First-principles data

Within optB86b-vdW on r²SCAN geometries, titanium diffusion via vacancies in ScAl (space group Pm-3m, no. 221) (on the Sc sublattice, in a pair with one Sc vacancy) (remark: not checked against measurements; the whole cell distorts, so it may depend on the cell's size; activation energies built on it missed their lab check) is found to have a migration barrier in all three dimensions of 1.68 eV and an energy of the highest solute–vacancy exchange transition state above the lowest-energy solute–vacancy pair of 1.68 eV.
Within HISS, a Ru(i) center in ZB GaAs (total magnetic moment 0 μB for q = +2 and 1 μB for q = +1) is found to have a generalised configuration coordinate offset ΔQ between the +2 and +1 charge states of 2.88 amu^½ Å and a largest shift in atomic position between the relaxed +2 and +1 charge states of 0.14 angstrom.
Interstitial vanadium (V, which isn't a vacancy) in zinc-blende SiGe (space group F-43m) (an ordered alloy, charge +1, spin 2, about Td symmetry) was studied in DD-PBE0 on HSE06 geometries (remark: the ground state is unsure; a mean over unlike nuclei or directions), where its combined contribution of all germanium atoms to the net spin magnetisation equals 0.71 electrons, its combined contribution of all silicon atoms to the net spin magnetisation equals 0.66 electrons and its combined contribution of all vanadium atoms to the net spin magnetisation equals 2.62 electrons.
Sb in place of Si at the coincidence heterointerface of tetragonal MoSi2(110) and TiN(001) (areal solute density 1/1.06 nm⁻², commensurate 6:12 surface cells, θ = 1.7°, ε(TiN) = 2.7%, -3.8%) was studied in DFT (r2SCAN) (remark: not checked against measurements; an idealized interface, with no sites tried inside the TiN), where its min E_seg vs. substitutional solute in bulk MoSi2 (E_seg < 0: segregation favored) equals -1.06 eV.
Within HSE06 on r²SCAN+rVV10 geometries, Ce-doped monoclinic HfO2 (P21/c) with 12.5% of cation sites substituted (εxx = εyy = +2% referred to the polar phase's (111) plane, this phase's own lowest-energy orientation, one SQS realization, Hf28Ce4O64) (remark: not checked against measurements) is found to have an energy above the polar Pca2_1 film of 12.5 meV per formula unit.
Rh on C's site in Mo2C (space group Pbcn) (rich limits set by the pure elements or spontaneous vacancies, ignoring other compounds) was studied in optB86b-vdW on r²SCAN geometries (remark: not checked against measurements), where its dissolution energy of Rh from bulk Rh (Mo-rich) equals 4.28 eV and its dissolution energy of Rh from bulk Rh (C-rich) equals 4.84 eV.
A Vac(O) center in tetragonal GeO2 (total magnetic moment 1 μB for q = +1 and 0 μB for q = 0) was studied in DD-r²SCAN (remark: one charge is never the lowest (negative U); such barriers missed their lab check, and real ones can be far lower), where its nonradiative electron capture barrier in the Marcus approximation, charge state +1 before capture equals 0.02 eV, its classical hole capture barrier at charge 0 from the configuration coordinate diagram equals 0.56 eV and its ΔEb for h⁺ capture (Marcus), initial charge state 0 equals 0.63 eV.
Within DFT (r2SCAN), a Ga atom (bonded to 4 O; 2.44 Å from the defect) at interstitial H (charge -1; as a hydroxyl; nearest metals Ga at 2.4 Å, Ga at 2.5 Å, Ga at 2.6 Å, Ga at 2.6 Å and In at 2.8 Å) in amorphous In-Ga oxide (In:Ga = 1:2) (remark: such values missed their lab check; a learned potential made the glass; metals trap two of the electrons, and in HSE06 such forms are almost never as stable as charge +1; includes a lasting rearrangement of the glass) is found to have a C_Q (e²qQ/h) of ⁷¹Ga of 27.6 MHz and a η (EFG) of 0.55.
the reaction Al(N(CH3)2)3* → Al(N(CH3)2)2* + N(CH3)2* on Al-terminated θ-CuAl2(001) precovered with 3.8 N(CH3)2 per nm² (1.83 nm² cell) was studied in harmonic transition-state theory on RPBE//rev-vdW-DF2 (remark: the surface itself rearranges; the layer rearranges into a higher form than its reference, and a lower one may exist; may be too fast, as any rise to the separated fragments isn't counted; the reactant is unbound in this method, so this means little), where its decadic logarithm of the forward rate coefficient in s⁻¹ at 200 °C equals 0.9, its decadic logarithm of the forward rate coefficient in s⁻¹ at 300 °C equals 3.0 and its decadic logarithm of the forward rate coefficient in s⁻¹ at 400 °C equals 4.4.
Within HSE06 on r²SCAN geometries, an O atom (bonded to 4 In; 3.76 Å from the defect) at an O vacancy holding two H (charge +2; as one H on metal and a hydroxyl; the missing O was bonded to 1 In and 3 Zn; nearest metals Zn at 1.7 Å, In at 1.9 Å, Zn at 2.2 Å, Zn at 2.7 Å and In at 3.3 Å) in a-In-Zn-O (cation ratio In:Zn = 1:2) (remark: such values missed their lab check; a learned potential made the glass) is found to have a ¹⁷O C_Q of 1.96 MHz.
Within rev-vdW-DF2, an ordered monolayer of the silanetriol C6H7F9O3Si (O-H* + R-Si(OH)3 → O-Si(OH)2R* + H2O, R = 1H,1H,2H,2H-perfluorohexyl) on hydroxylated α-Al2O3(0001) surface with 15.3 bridging OH groups per nm² (molecular coverage 2.56 nm⁻², 1 per periodic cell) (remark: the silanes aren't cross-linked) is found to have a number of gauche defects in the tails of 0 per cell, an average number of bonds between adsorbate and surface, Nb of 1 per molecule and a length of the bond between the molecule's silicon atom and the surface oxygen atom of 1.64 angstrom.
The recoil ejection of H from the surface of SH + H on Ge(100)-(2×1), one each per dimer, SH same-side along the row (4.562 eV primary knock-on atom H in the topmost position, 1 H–S bond to the slab, directed along the normal toward vacuum, 1.28 nm² cell, 0 K, one simulation) was studied in r²SCAN molecular dynamics, where its sphere-integrated magnetic moment on the H after 1.86 fs equals 0.00 μ_B, its sphere-integrated magnetic moment on the H after 3.95 fs equals 0.00 μ_B, its sphere-integrated magnetic moment on the H after 6.58 fs equals 0.22 μ_B, its sphere-integrated magnetic moment on the H after 11.15 fs equals 0.33 μ_B and its sphere-integrated magnetic moment on the H after 18.01 fs equals 0.37 μ_B.